We ran r2SCAN on scandium indium lead iodide (ScInPbI6) [P312] and found that its elastic-constant Debye temperature TD is 95.52 K.